Simulation summary

compound & symmetry & theory & remark & calculated energy difference ΔE (absorption onset minus band gap) [eV] & photon energy hν at the 10 per micron onset of direct absorption [eV] & optical absorption coefficient for vertical transitions at a wavelength of 589 nm [per μm] & ideal solar conversion efficiency of a 0.5 micron thick PV cell without phonon-assisted absorption [%] \\
\hline
NpGeBr6 & C2/m & r2SCAN+rVV10 shifted to the HSE06 gap & - & 0.12 & 2.83 & 1.7 & 18.8 \\
Na2ErSbS4 & P2/m & r2SCAN shifted to the HSE06 gap & 4f levels left out & 0.27 & 3.04 & 0.00 & 12.7 \\
BaAgAs & P63/mmc & r2SCAN+rVV10 shifted to the HSE06 gap & - & 0.03 & 1.94 & 18 & 22.0 \\
Tl2ReBr4Cl2 & C2/m & r2SCAN+rVV10 shifted to the HSE06 gap & - & 0.47 & 3.01 & 0.00 & 4.8 \\